DFT results

Formula; Space group; Theory; L* value; a* (CIELAB colour); Yellowness (b*); CIELAB chroma C*
ScZr2Rh9; P4/mmm; DFT (r2SCAN); 81; 11; 5; 12